Simulation summary

compound; space group; case; functional; remark; result
w-AlN; -; Hf–Hf complex (Hf_Al–Hf_Al); HSE06 hybrid DFT; -; "defect magnetic moment μ in the q = +2 state 0 μB; defect magnetic moment μ in the q = +1 state 1 μB; defect magnetic moment μ in the q = -1 state 1 μB; defect magnetic moment μ in the q = -2 state 0 μB"
m-HfO2; -; Mg–H complex (Mg_Hf–H_i); HSE06 hybrid DFT; -; "defect magnetic moment μ in the q = -1 state 0 μB; defect magnetic moment μ in the q = -3 state 0 μB"
molybdenite (MoS2); P63/mmc; P–Se complex (P_S–Se_S); HSE06 hybrid DFT; P_S–Se_S(-1) has its parts in two layers; defect magnetic moment μ in the q = -1 state 0 μB
4H-SiC; P63mc; Cl on C's site next to P on C's site; HSE06 hybrid DFT; -; "defect magnetic moment μ in the q = +3 state 1 μB; defect magnetic moment μ in the q = +2 state 0 μB; defect magnetic moment μ in the q = +1 state 1 μB; defect magnetic moment μ in the q = 0 state 0 μB; defect magnetic moment μ in the q = -1 state 1 μB"
MgO; Fm-3m; Ga on Mg's site next to Ga on Mg's site; HSE06 hybrid DFT; -; "defect magnetic moment μ in the q = +2 state 0 μB; defect magnetic moment μ in the q = 0 state 0 μB; defect magnetic moment μ in the q = -2 state 0 μB"
α-GaN; -; Be–vacancy complex (Be_Ga–Vac_Ga); HSE06 hybrid DFT; Be_Ga–v_Ga can rearrange into a lower defect; "defect magnetic moment μ in the q = -2 state 2 μB; defect magnetic moment μ in the q = -3 state 1 μB"
rutile TiO2; P42/mnm; F–vacancy complex (F_O–Vac_O); HSE06 hybrid DFT; "sensitive to the host's soft mode; F_O–v_O(+3) may not be converged"; defect magnetic moment μ in the q = +3 state 0 μB
θ-Al2O3; C2/m; Mg–vacancy complex (Mg_Al–Vac_Al); HSE06 hybrid DFT; "Mg_Al–v_Al(+2) can rearrange into a lower defect; the host may rearrange around Mg_Al–v_Al(+2); Mg_Al–v_Al can rearrange into a lower defect"; defect magnetic moment μ in the q = +2 state 2 μB
monoclinic ZrO2; P21/c; C on O's site next to Si on Zr's site; HSE06 hybrid DFT; "the host may rearrange around C_O–Si_Zr(+6); C_O–Si_Zr(+6) may not be converged"; defect magnetic moment μ in the q = +6 state 0 μB
alpha-quartz SiO2; P3221; oxygen–silicon divacancy (Vac_O–Vac_Si); HSE06 hybrid DFT; -; "defect magnetic moment μ in the q = 0 state 0 μB; defect magnetic moment μ in the q = -1 state 1 μB"
sinoite (Si2N2O); -; F–vacancy complex (F_O–Vac_Si); HSE06 hybrid DFT; F_O–v_Si(-3) may not be converged; defect magnetic moment μ in the q = -3 state 0 μB
diamond cubic Si; Fd-3m; Sb on Si's site next to interstitial Si; HSE06 hybrid DFT; Sb_Si–Si_i(+1) is lower with its parts further apart; defect magnetic moment μ in the q = +1 state 0 μB